Calculated properties

the gas-phase protolysis SiCl(CH3)3 + CH3SH → SiCl(CH3)2(SCH3) + CH4 by CCSD(T)//ωB97X-D3(BJ) (remark: the same calculation in ωB97M-V missed its lab check on activation energies) → activation enthalpy at 298 K (from separated reactants, singlet path) 219.1 kJ/mol
vapor-phase conversion of RhH(PF3)3 into RhH(SiH3)2(PF3)3 via Si2H6 oxidative addition by PBE0-D3(BJ)//ωB97X-D3(BJ) (remark: the same calculation in ωB97M-V missed its lab check on activation energies) → activation enthalpy at 298 K (from separated reactants, singlet path) -7.0 kJ/mol
the gas-phase abstraction In(CH3)3 + CF3 → In(CH2)(CH3)2 + CHF3 by ωB97M-V//ωB97X-D3(BJ) (remark: this method missed its lab check on activation energies) → activation enthalpy at 298 K (from separated reactants, doublet path) 27.5 kJ/mol
reaction of GeH3NH2 with NH3 to form GeH2(NH2)2 and H2 in the gas phase by CCSD(T)//ωB97X-D3(BJ) (remark: the same calculation in ωB97M-V missed its lab check on activation energies; its basis overbinds saddles with such heavy atoms, so the barrier is probably too low) → activation enthalpy at 298 K (from separated reactants, singlet path) 184.9 kJ/mol
the gas-phase ligand exchange IrH3F3 + AlH3 → IrH4F2 + AlH2F by PBE0-D3(BJ)//ωB97X-D3(BJ) (remark: not checked against measurements; the saddle lies below the separated products; a species has a lower, rearranged form; strong spin-orbit coupling is left out; a species is a high-lying quartet, not what would really form) → activation enthalpy at 298 K (from separated reactants, quartet path) -254.8 kJ/mol
Cl + Ta(CH3)3Cl2 → HCl + Ta(CH2)(CH3)2Cl2 (abstraction, gas phase) by r2SCAN-D4//ωB97X-D3(BJ) (remark: the same calculation in ωB97M-V missed its lab check on activation energies; the saddle lies below the separated products) → activation enthalpy at 298 K (from separated reactants, doublet path) -54.1 kJ/mol
gas-phase addition Mo((CH3)3CN)2Cl2 + NH3 → Mo((CH3)3CNH)((CH3)3CN)(NH2)Cl2 by PW6B95-D3(BJ)//ωB97X-D3(BJ) (remark: not checked against measurements) → activation enthalpy at 298 K (from separated reactants, singlet path) 82.8 kJ/mol
the gas-phase protolysis MoO2I2 + HN(CH3)2 → MoO2(N(CH3)2)I + HI by r2SCAN-D4//ωB97X-D3(BJ) (remark: the same calculation in ωB97M-V missed its lab check on activation energies) → activation enthalpy at 298 K (from separated reactants, singlet path) 12.8 kJ/mol
vapor-phase conversion of Ru(CO)4 into RuH(SH)(CO)4 via H2S oxidative addition by PW6B95-D3(BJ)//ωB97X-D3(BJ) (remark: the same calculation in ωB97M-V missed its lab check on activation energies) → activation enthalpy at 298 K (from separated reactants, singlet path) -19.7 kJ/mol
gas-phase protolysis MoH2(EtCp)2 + N2H4 → MoH2(NH2NH)(EtCp) + EtCpH, EtCpH: 1-ethylcyclopentadiene by ωB97M-V//ωB97X-D3(BJ) (remark: this method missed its lab check on activation energies) → activation enthalpy at 298 K (from separated reactants, singlet path) 158.0 kJ/mol
gas-phase oxidative addition Ru(PhEt) + HF → RuH(PhEt)F, PhEt: ethylbenzene by r2SCAN-D4//ωB97X-D3(BJ) (ωB97X-V for some structures) (remark: the same calculation in ωB97M-V missed its lab check on activation energies) → activation enthalpy at 298 K (from separated reactants, triplet path) -8.8 kJ/mol
the gas-phase protolysis Pt(CH3)3Cp + CH3OH → Pt(CH3O)(CH3)3 + CpH by PW6B95-D3(BJ)//ωB97X-D3(BJ) (remark: the same calculation in ωB97M-V missed its lab check on activation energies; the saddle lies below the separated products) → activation enthalpy at 298 K (from separated reactants, singlet path) 92.3 kJ/mol
gas-phase oxidative addition Pt(CH3)2(cod) + HBr → PtH(CH3)2(cod)Br, cod: 1,5-cyclooctadiene by PBE0-D3(BJ)//ωB97X-D3(BJ) (remark: the same calculation in ωB97M-V missed its lab check on activation energies) → activation enthalpy at 298 K (from separated reactants, singlet path) 59.3 kJ/mol
gas-phase redistribution reaction SiH2(CH3)2 + SiH4 → 2 SiH3CH3 by r2SCAN-D4//ωB97X-D3(BJ) (remark: not checked against measurements) → activation enthalpy at 298 K (from separated reactants, singlet path) 276.3 kJ/mol
vapor-phase conversion of RhH(PF3)3 into RhH2(NH2)(PF3)3 via NH3 oxidative addition by ωB97M-V//ωB97X-D3(BJ) (remark: this method missed its lab check on activation energies; the saddle lies below the product) → activation enthalpy at 298 K (from separated reactants, singlet path) 127.2 kJ/mol
reaction of SiBr4 with (CH3)2NNH2 to form SiBr3NHN(CH3)2 and HBr in the gas phase by PW6B95-D3(BJ)//ωB97X-D3(BJ) (remark: the same calculation in ωB97M-V missed its lab check on activation energies; part of the path wasn't followed, so the barrier may be higher) → activation enthalpy at 298 K (from separated reactants, singlet path) 50.6 kJ/mol
vapor-phase conversion of RhCl3 into RhHCl3F via HF oxidative addition by CCSD(T)//ωB97X-D3(BJ) (remark: the same calculation in ωB97M-V missed its lab check on activation energies; a ground state's spin is unsure; part of the path wasn't followed, so the barrier may be higher; its basis overbinds saddles with such heavy atoms, so the barrier is probably too low) → activation enthalpy at 298 K (from separated reactants, triplet path) 170.5 kJ/mol
gas-phase addition of CH3OH to Mo((CH3)3CN)2(N(CH3)2)2 giving Mo((CH3)3CNH)((CH3)3CN)(N(CH3)2)2(CH3O) by PW6B95-D3(BJ)//ωB97X-D3(BJ) (remark: not checked against measurements) → activation enthalpy at 298 K (from separated reactants, singlet path) 43.2 kJ/mol
the gas-phase ligand exchange Al(CH3CH(CH3)O)(CH3)2 + SiCl(CH3)3 → Al(CH3)2Cl + Si(CH3)3(OCH(CH3)2) by PBE0-D3(BJ)//ωB97X-D3(BJ) (remark: not checked against measurements) → activation enthalpy at 298 K (from separated reactants, singlet path) -15.5 kJ/mol
reaction of Al(CH3)ClI with HI to form AlClI2 and CH4 in the gas phase by ωB97M-V//ωB97X-D3(BJ) (remark: this method missed its lab check on activation energies) → activation enthalpy at 298 K (from separated reactants, singlet path) 28.0 kJ/mol
reaction of Ta(CH3O)5 with HCl to form Ta(CH3O)4Cl and CH3OH in the gas phase by PW6B95-D3(BJ)//ωB97X-D3(BJ) (remark: the same calculation in ωB97M-V missed its lab check on activation energies) → activation enthalpy at 298 K (from separated reactants, singlet path) -24.7 kJ/mol
reaction of BBrI2 with HI to form BI3 and HBr in the gas phase by CCSD(T)//ωB97X-D3(BJ) (remark: the same calculation in ωB97M-V missed its lab check on activation energies; its basis overbinds saddles with such heavy atoms, so the barrier is probably too low) → activation enthalpy at 298 K (from separated reactants, singlet path) 83.7 kJ/mol
reaction of RuCl4 with H2O2 to form Ru(OOH)Cl3 and HCl in the gas phase by r2SCAN-D4//ωB97X-D3(BJ) (remark: the same calculation in ωB97M-V missed its lab check on activation energies; a ground state's spin is unsure; spin-contaminated; part of the path wasn't followed, so the barrier may be higher) → activation enthalpy at 298 K (from separated reactants, singlet path) -12.3 kJ/mol